Simulation summary

HSE06 run on Ag₂MgF₈ (space group No. 124) finished: HSE06 birefringence at 193 nm = 0.082, index of refraction at λ = 193 nm (HSE06) = 1.15